Simulation summary

According to rev-vdW-DF2, a 2D sheet of Sn$_2$Ge$_2$SSe$_3$ (space group Pm, No. 6) (2 ML) has an average electron effective mass of 0.25 mₑ.
According to GGA-PBEsol, MgH$_2$MoO$_5$ (space group P$\bar{1}$, No. 2) has an average electron effective mass of 3.19 mₑ.
At the r²SCAN level, Ge3CSi4O16 (space group C2) shows an average electron effective mass of 0.55 mₑ.
At the GLLB-SC level, a sheet of In2ClBr (space group Amm2) (1 layer) shows an average electron effective mass of 0.36 mₑ.
At the GGA-PBE level, AlInGa2Zn2O8 (space group Pm) shows an average electron effective mass of 0.23 mₑ.
At the WC level, Al$_2$InF$_9$ (space group P$\bar{3}$m1, No. 164) shows an average electron effective mass of 0.63 mₑ.
At the LDA level, matlockite-type SrFCl (space group P4/nmm) shows an average electron effective mass of 0.58 mₑ.
According to r2SCAN+D3(BJ), a 2D slab of aluminum chloride (space group C2/m, No. 12) (N = 3 layers) has an average electron effective mass of 1.11 mₑ.
According to LDA, a 2D sheet of Ge$_2$TeSe (space group Pmc2$_1$, No. 26) (3 ML) (remark: doubtful) has an average electron effective mass of 0.18 mₑ.
At the GGA-PBE level, Mg$_2$CdZnO$_4$ (space group P3m1, No. 156) shows an average electron effective mass of 0.23 mₑ.
At the r2SCAN+D3(BJ) level, a 2D sheet of SnSSe (space group P3m1, No. 156) (5 ML) shows an average electron effective mass of 0.37 mₑ.
According to GGA-PBEsol, SrMgHfTiO$_6$ (space group Pmm2, No. 25) has an average electron effective mass of 0.77 mₑ.
According to PBE+D3(BJ), a 2D sheet of In$_2$SeS (space group P$\bar{3}$m1, No. 164) (1L) has an average electron effective mass of 0.22 mₑ.
At the GGA-PBEsol level, YScTa$_2$O$_8$ (space group P1, No. 1) shows an average electron effective mass of 2.03 mₑ.
According to rVV10, a sheet of α-GeSe (space group Pnma) (4 layers) has an average electron effective mass of 0.17 mₑ.
According to PBE+D3(BJ), a 2D sheet of 3R-MoS$_2$ (3 ML) (remark: doubtful) has an average electron effective mass of 0.77 mₑ.
According to GGA-PBE, Al$_2$GaB$_3$N$_3$P$_3$ (space group P31m, No. 157) has an average electron effective mass of 0.28 mₑ.
According to r²SCAN, a 2D sheet of GeCrTe$_3$ (space group R$\bar{3}$, No. 148) (2 ML) has an average electron effective mass of 0.51 mₑ.
According to rev-vdW-DF2, a 2D sheet of GeH (space group P$\bar{3}$m1, No. 164) (1L) has an average electron effective mass of 0.05 mₑ.
According to LDA, Sc$_3$AlInN$_5$ (space group Imm2, No. 44) (remark: doubtful) has an average electron effective mass of 0.39 mₑ.
According to r²SCAN, Lu2ScTaO7 (space group Ama2) has an average electron effective mass of 1.24 mₑ.
According to PBE+D3, InGaS2 (space group R3m) has an average electron effective mass of 0.16 mₑ.
According to LDA, SnWO$_5$ (space group Pmc2$_1$, No. 26) has an average electron effective mass of 0.39 mₑ.
According to vdW-DF-cx+U, K$_2$MgCrF$_6$ (space group I4/mmm, No. 139) has an average electron effective mass of 3.28 mₑ.